DFT results

crystal & theory & remark & point-defect segregation energy from bulk CoSi₂ (negative if exothermic) [eV] \\
\hline
diffusion of the pair of substitutional Cl and a vacancy on Si sites along the Σ11 (113)[1-10] symmetric tilt grain boundary in fluorite CoSi2 & r²SCAN & not checked against measurements & -2.31 \\